Simulation summary

With HSE06, we obtain for Mn2Bi3O7 (Cm, #8) a computed bandgap energy of 1.57 eV.
Calculations on Hf4Te5S (C2/m, #12) with HSE06 yield a computed bandgap energy of 0.00 eV.
Calculations on NbSc3N4 (Cmmm, #65) with HSE06 yield a computed bandgap energy of 0.00 eV.
Calculations on Zn3LaAs3 (P63/mmc, #194) with HSE06 yield a computed bandgap energy of 0.56 eV.